Within MACE-MPA-0 (machine-learned potential), Ga4NAs3 (space group Cmmm) (at 12 GPa) is found to have a mean atomic volume of 15.1 Å³/atom. Within PET-OMat-S (machine-learned potential), MoSi2C3 (space group No. 156) (+1.5% biaxial strain parallel to (0001)) is found to have a mean atomic volume of 11.5 Å³/atom.